Simulation summary

Pb3Zr2TiO9 (Pm) was studied in r2SCAN, where its volume equals 14.1 A^3/atom.

Within PBEsol, SrAl2HfO6 (R32) is found to have a conduction-band effective mass of 0.64 m0.

RhCo2 (P-3m1) was studied in PBE, where its net spin moment equals 1.36 μ_B/atom.

GeSi5 (C2/m) was studied in PBE0, where its calculated E_gap equals 1.60 eV.

Within LDA, PtInTl (F-43m) is found to have a volume of 22.1 A^3/atom.

Within optB88-vdW, Ta3SbO10 (Pmm2) (+2.4% uniaxial strain along [001]) is found to have a hole conductivity effective mass (directional harmonic mean) of 2.264 m0.

InAlCO (P3m1) ((0001) plane strained biaxially by +2.4%) was studied in PET-OMAD-S (machine-learned potential), where its E_strain equals 10.10 meV per atom and its average in-plane stress (tensile positive) equals 4.720 GPa.

ZnSO4 (zinc sulfate) (I-4) was studied in PBEsol, where its lowest ω_opt(Γ) (< 0 if imaginary) equals 99.99 cm⁻¹, its mean electronic dielectric constant ε∞ equals 2.411, its orientationally averaged refractive index in the long-wavelength limit equals 1.553 and its birefringence (ne − no) equals 0.019. In the lab, ZnSO4 (Pnma) shows a refractive index of 1.658 (298 K).

Within PBE, Cr3P (I-4) ((001) plane strained biaxially by +0.5%) (remark: doubtful) is found to have a unit cell dimension a of 9.134 Å, a lattice constant c of 4.472 Å, a calculated density of 6.657 g/cc, an average distance from each atom to its closest neighbor of 2.309 Å, a minimum first-shell coordination distance d_min of Cr of 2.308 Å and a longest Cr–neighbour distance in the first coordination sphere of 2.913 Å. When unstrained Cr3P (I-4) is measured, the density is 6.51 g/cm³ (X-ray). When unstrained Cr3P (tetragonal, I-4) is measured, a = 9.13, c = 4.56 Å.

HfSSe (P2/m) ((100) plane strained biaxially by +1.5%) was studied in LDA, where its calculated E_gap equals 0.21 eV.

TaNb2C3 (Immm) was studied in r2SCAN, where its electronic density of states near the Fermi level (within about 0.2 eV) equals 0.321 states/eV per atom.

Within PBE, In3AlO6 (Cm) is found to have a conduction-band effective mass of 0.22 m0.

Within PBE, ScY2Al2N5 (R3m) (lattice fixed to that of ScIn2Al2N5) is found to have a conduction-band effective mass of 0.33 m0.

SiNbO4 (R-3m) was studied in PBE, where its volume equals 9.4 A^3/atom.

Within optB88-vdW, TiMo3N2 (Imm2) (+1.5% shear strain between [010] and [100]) is found to have an electronic density of states near the Fermi level (within about 0.2 eV) of 0.380 states/eV per atom.

LiCu3 (I4/mmm) was studied in PET-MAD-S 1.6 (machine-learned potential), where its volume equals 11.5 A^3/atom.